## clean (100)-oriented TiN surface, reaction RuCpEt(CO)2 → Ru(C5H5)Et(CO)* + CO* (RuCpEt(CO)2 = dicarbonyl(cyclopentadienyl)(ethyl)ruthenium) at a full inhibitor layer of acetylacetone (enol) (bound by Hacac → C5H7O2* + ½ H2; 3.4 per nm²), in-plane cell area 1.78 nm²
r²SCAN+rVV10 results
remark: not checked against measurements; from a constrained structure, not a true saddle; its electronic state is in doubt
activation barrier (from the adsorbed state): 4.04 eV